DFT results

Calculations on low-density amorphous InGaZnO$_{4}$ (mass density 5.24 g/cm³) containing an H_i defect (N = 168 atoms, sample 3, E$_{F}$ − E$_{CBM}$ = 0, with respect to ½H$_{2}$) with HSE06 (relaxed in HSE06) (remark: a learned potential made the glass; the activation energy is too high, to judge by measurements) yield a lowest formation energy plus long-range migration barrier (charge +1) of 0.15 eV.